Formula	System	Theory	Remark	Result
near-interface Sn_Ga in an a-HfO2/a-InGaZnO4 stack	3.3 Å into the amorphous InGaZnO4 from interface 1, at a site bonded to 4 O, Fermi level at the VBM of amorphous InGaZnO4, against grey Sn and α-Ga	HISS	one site in one model; includes a wider rearrangement of the stack; not converged with the cell's size; a hybrid's energy for a metal is a doubtful reference; not checked against measurements	formation energy (charge +1) -2.03 eV
amorphous Ga2O3 containing an O_i defect	site whose q = 0 relaxed structure is a peroxide, Ga–O distances 1.86 and 2.16 Å to one O and 1.90 and 2.16 Å to its partner, n-type limit with E_F at the CBM, ½O2 reservoir	HSE06 hybrid DFT	a learned potential made the glass; not checked against measurements, and a related check on crystals missed; one site in one model	formation energy (charge 0) 0.81 eV; formation energy (charge -2) -1.71 eV
Ru(CH3NC(CH3)NCH2) moiety bound to the (0001) face of elemental ruthenium	-	rev-vdW-DF2	this method missed its lab check	formation energy (against Ru(s), CH4(g), NH3(g) and H2(g)) 4.30 eV
carbon adatom on CO-precovered rhodium (111) (6.0 × 10¹⁴ CO per cm²)	1.01 nm² of surface per periodic cell	optB88-vdW//rev-vdW-DF2	the same calculation in rev-vdW-DF2 missed its lab check on clean surfaces	formation energy (against CH4(g) and H2(g)) 1.72 eV; change in adsorption energy from the clean surface (positive if weaker) 0.25 eV
SiH3SiH2 adsorbed on Mo(110) already carrying 2.7 N(CH3)2 adsorbates per square nanometre	1.12 nm² of surface per periodic cell	r2SCAN+rVV10//rev-vdW-DF2	the same calculation in rev-vdW-DF2 missed its lab check on clean surfaces; the layer rearranges into a higher form than its reference, and a lower one may exist; an adsorbate has partly split; an adsorbed state may be short-lived	formation energy (against SiH4(g) and H2(g)) -3.40 eV; change in adsorption energy from the clean surface (positive if weaker) -0.93 eV
CH2CHCH adsorbate on the silicon-terminated (111) face of CoSi2 already covered by 16.1 additional silicon atoms per square nanometer	1.12 nm² of surface per periodic cell	optB88-vdW//rev-vdW-DF2	the same calculation in rev-vdW-DF2 missed its lab check on clean surfaces	formation energy (against CH4(g) and H2(g)) 2.49 eV; change in adsorption energy from the clean surface (positive if weaker) -0.30 eV
adsorbed Al(N(CH3)2)(CH3) on the Al-terminated (110) facet of Al3Ti	-	RPBE//rev-vdW-DF2	the same calculation in rev-vdW-DF2 missed its lab check	formation energy (against Al(s), CH4(g), NH3(g) and H2(g)) 1.86 eV
Ir(C2H4)(acac)(ads) on Ir(111)	acac: acetylacetonate	RPBE//rev-vdW-DF2	the same calculation in rev-vdW-DF2 missed its lab check	formation energy (against Ir(s), CH4(g), H2O(g) and H2(g)) 9.34 eV